* MoNaO2 (R-3m): PBEsol average volume per atom 10.2 Å³/atom
* Ag3Ru (Cmmm): PBEsol average volume per atom 15.9 Å³/atom